Computed values

Compound	Space group	System	Theory	Remark	Result
gas-phase ligand exchange Si(CH3)3(N(CH3)2) + AlH3 → SiH(CH3)3 + AlH2(N(CH3)2)	-	-	PBE0-D3(BJ)//ωB97X-D3(BJ)	not checked against measurements	reaction enthalpy at 298 K -43.8 kJ/mol
Si3Ge (P-4m2) doped with bismuth to 2.5×10²⁰ cm⁻³ (0.694% of the silicon sites)	-	ordered alloy, periodic array of neutral dopants, site beside 2 Si and 2 Ge, at the undoped r2SCAN lattice, a competing form, moved to the site beside 4 Si, site symmetry -42m	DFT (r2SCAN)	not checked against measurements	energy relative to the preferred form with site symmetry mm2 0.13 eV; mean nearest-neighbor distance of Bi 2.630 Å; displacement of Bi from the lattice site 0.00 Å
initially bare Si(100), with buckled dimers (p(2×2)), then modified (added HCl: 1.7 per nm²)	-	recoil ejection of Cl from the surface, kick along the outward normal to the Cl atom, which has 1 Cl-Si bond to the surface and is outermost, 1.18 nm² cell at 0 K, one trajectory after a recoil of 5.04 eV	r2SCAN molecular dynamics	-	rise of the Cl (at 10.16 fs) 0.51 Å; rise of the Cl (at 22.47 fs) 1.04 Å; rise of the Cl (at 35.67 fs) 1.50 Å; rise of the Cl (at 55.47 fs) 2.04 Å; rise of the Cl (at 77.47 fs) 2.51 Å
Si2N2O	Cmc2_1	N monovacancy (VN), charge +2, spin 1/2, about C1 symmetry, nucleus: N with 3 Si at 1.68 to 1.75 Å, 3.21 Å from the atom with the most spin	hybrid DFT (HSE06)	this charge is never the stable one	net p spin on the atom (in its PAW sphere) 0.063 electrons
amorphous In-Ga-Zn-O (In:Ga:Zn = 4:2:3)	-	nearest metal to an H on metal at an O vacancy holding one H (charge +1)	HSE06 ΔSCF on r2SCAN geometries	not checked against measurements; a learned potential made the glass; without the cell's charged background, about 0.2 eV higher per unit of positive charge; some sites include a lasting rearrangement of the glass	core-level Ga 2p binding-energy shift (relative to its element's mean in the defect-free film, mean over 7 sites where that is Ga) 0.30 eV; core-level Ga 2p binding-energy shift (relative to its element's mean in the defect-free film, lowest of 7 sites where that is Ga) 0.18 eV; core-level Ga 2p binding-energy shift (relative to its element's mean in the defect-free film, highest of 7 sites where that is Ga) 0.56 eV; core-level Zn 2p binding-energy shift (relative to its element's mean in the defect-free film, mean over 4 sites where that is Zn) 0.39 eV; core-level Zn 2p binding-energy shift (relative to its element's mean in the defect-free film, lowest of 4 sites where that is Zn) 0.33 eV; core-level Zn 2p binding-energy shift (relative to its element's mean in the defect-free film, highest of 4 sites where that is Zn) 0.46 eV
Si3N4	P6_3/m	beta-Si3N4 lattice, stretched by the same strain along two orthogonal axes in (0001), thickness free to change	RPBE	not checked against measurements	ideal biaxial strength (first peak of the true stress) 38.6 GPa; engineering biaxial strain at the peak stress 12 %
neutral Pt atom interacting with a neutral Bi atom in vacuum	-	pair energy minus the sum of the isolated-atom energies, lowest state found	scalar-relativistic LDA	not checked against measurements	interaction energy (1 Å apart) 392.6 eV; interaction energy (1.1 Å apart) 250.3 eV
the reaction SiBr2Cl2* → SiBr2Cl* + Cl* on Si-terminated TaSi2(10-12)	-	-	optB88-vdW//rev-vdW-DF2	the same calculation in rev-vdW-DF2 missed its lab check	activation barrier from the adsorbed reactant 0.64 eV; energy of the transition state relative to the gas-phase reactant 0.05 eV
Ti-doped m-Hf0.5Zr0.5O2 (P21/c), 18.8 cat% Ti	-	stress-free, Hf13Zr13Ti6O64 SQS supercell, one configuration	r2SCAN+rVV10	-	effective coordination number of O 3.3; mean bond length of O 2.103 Å
a-HfO2 slab with 6.7 surface OH per nm²	-	tricarbonyl(1,3-cyclohexadiene)ruthenium adsorbed, 1.19 nm² periodic slab model	transition-state theory on rev-vdW-DF2//r2SCAN+rVV10	not checked against measurements; one patch of a glass that a learned potential made	Arrhenius activation energy of molecular desorption (250 °C) 0.73 eV; log10 of the rate constant of molecular desorption in s⁻¹ (150 °C) 9.2; log10 of the rate constant of molecular desorption in s⁻¹ (250 °C) 10.9; log10 of the rate constant of molecular desorption in s⁻¹ (350 °C) 12.0; log10 of the rate constant of molecular desorption in s⁻¹ (450 °C) 12.8
an isolated pair of neutral Mo and I atoms	-	lowest electronic state found, relative to the separate atoms	scalar-relativistic CCSD(T)	not checked against measurements	interaction energy (0.8 Å apart) 638.7 eV; interaction energy (0.9 Å apart) 407.2 eV; interaction energy (1 Å apart) 268.6 eV; interaction energy (1.1 Å apart) 179.9 eV; interaction energy (1.2 Å apart) 121.3 eV; interaction energy (1.3 Å apart) 82.11 eV
dissociation step *CHCHC → *C2H2 + *C on the (111) facet of NiSi terminated by both Ni and Si	-	-	RPBE//rev-vdW-DF2	not checked against measurements; the surface itself rearranges	reaction energy (each species adsorbed separately) 0.24 eV
vacancy-compensated ZrO2:Sr (space group Pca21, 6.25 at.% Sr on a cation basis, 3.12% of O sites empty, dopants filling neighboring cation planes ⊥ c in turn)	-	polarization flipped uniformly in a stress-free Zr30Sr2O62 cell, polar layers and nonpolar spacers trading roles	DFT (LDA)	the same calculation in r2SCAN+rVV10 missed its lab check; real films switch at far lower fields	intrinsic coercive field from the path's steepest slope (forward) 8.3 MV/cm; intrinsic coercive field from the path's steepest slope (backward) 4.6 MV/cm
interstitial H near the interface of SiO2 on Si(110)	-	1.5 Å into the Si from interface 1, bonded to 2 Si at charge +1, bonded to 1 Si at charge -1	hybrid DFT (HSE06)	one site in one model	net spin moment (charge state +1) 0.00 μB; length of the H atom's shortest bond, to Si (charge state +1) 1.599 Å; intrinsic atomic orbital (IAO) charge of the H atom (charge state +1) -0.15 e
an isolated pair of neutral Tc and Pb atoms	-	lowest electronic state found, classical scattering by the repulsive part of the potential, by centre-of-mass energy	scalar-relativistic PBE0	not checked against measurements	momentum-transfer cross section (at 100 eV) 5.72 Å²; momentum-transfer cross section (at 300 eV) 3.67 Å²; momentum-transfer cross section (at 1000 eV) 2.10 Å²; momentum-transfer cross section (at 3000 eV) 1.18 Å²
reaction CF3CH2OCF2CHF2(g) + e⁻ → CHF2CF2OCH2⁻(g) + CF3(g)	-	parent molecule: 1,1,2,2-tetrafluoroethyl 2,2,2-trifluoroethyl ether	B2GP-PLYP-D3(BJ)//ωB97X-D3(BJ)	not checked against measurements	thermochemical threshold energy at 0 K 2.96 eV
the gas-phase dissociative electron attachment e⁻ + InCl2(PH3) → InCl(PH3)⁻ + Cl	-	-	B2GP-PLYP-D3(BJ)//ωB97X-D3(BJ)	not checked against measurements	thermochemical threshold energy at 0 K 1.69 eV
Ru	P63/mmc	Zr on Ru's site at the coherent twin boundary on (10-12)	PBEsol on r2SCAN geometries	not checked against measurements	segregation energy (on the tighter site in the fault plane, negative if bound) 0.263 eV; segregation energy (on the lowest site near the fault, negative if bound) -1.063 eV
amorphous InGaZnO4 of low density (4.75 g/cm³)	-	In atom (neighbours O at 2.07, 2.13, 2.13, 2.17 and 2.17 Å; nearest metal Ga at 2.98 Å; 4.66 Å from the defect) at an O vacancy holding one H (charge 0; as H on metal; the missing O was bonded to 2 Ga and 1 Zn; nearest metals Zn at 1.7 Å, Ga at 1.7 Å, Ga at 2.7 Å, Ga at 3.6 Å and In at 3.8 Å)	HSE06 on r2SCAN geometries	not checked against measurements; a learned potential made the glass; it may ionize in a larger cell; this method's Ga and In couplings were 30 to 70% too small in two measured radicals; the isotropic part lacks core polarization; this form is never the stable one in HSE06	isotropic ¹¹⁵In hyperfine coupling 137 MHz; principal ¹¹⁵In hyperfine value (smallest in size) 135 MHz; principal ¹¹⁵In hyperfine value (middle in size) 137 MHz; principal ¹¹⁵In hyperfine value (largest in size) 139 MHz
SiH3 adlayer on the Si-terminated ZrSi2(021) surface (c < a < b)	-	periodic surface cell of 0.92 square nanometres	RPBE//rev-vdW-DF2	not checked against measurements	mean formation energy per adsorbate (7.6 per nm², against SiH4(g) and H2(g)) 0.15 eV
interstitial vanadium inside the layer in free-standing monolayer 2H-MoTe2	-	-	r2SCAN+rVV10	such values missed their lab check	transition level above valence band (-1/-2) 1.75 eV; transition level below conduction band (-1/-2) -0.58 eV; transition level relative to the vacuum level (-1/-2) -3.32 eV
SrTiO3 perovskite	-	(110) film clamped to the lattice of SrIrO3, space group Cc, pseudocubic axes a ≤ b, single domain at 0 K and fixed strain	r2SCAN+rVV10 with PBEsol's Born charges and ε∞	this method missed its lab check; seems to include a switch that may be irreversible; the cell is polar, so this may be a frozen ferroelectric's response; its symmetry isn't settled; r2SCAN+rVV10 missed a lab check of how strain shifts anatase's soft mode; omits the quantum motion that keeps real SrTiO3 non-polar	polarization induced by 1 MV/cm (normal to the film, in the softer sense) 32.12 μC/cm²; energy density stored at 1 MV/cm (normal to the film, in the softer sense) 5.30 J/cm³
4H-SiC	-	substitutional Al on the Si site (AlSi), Wyckoff position 2b, coordinated by 4 C at an average distance of 1.89 Å, chemical potentials referenced to the elemental phases (Δμi = 0)	r2SCAN with HSE06 band edges	not checked against measurements	formation energy with Fermi level in mid gap 0.78 eV; most stable charge with Fermi level in mid gap -1 e
an isolated pair of neutral Rb and Sr atoms	-	lowest electronic state found, relative to the separate atoms	scalar-relativistic CCSD(T)	not checked against measurements	interaction energy (0.9 Å apart) 301.7 eV; interaction energy (1 Å apart) 206.6 eV; interaction energy (1.1 Å apart) 144.2 eV; interaction energy (1.2 Å apart) 102.3 eV; interaction energy (1.3 Å apart) 73.24 eV; interaction energy (1.4 Å apart) 52.64 eV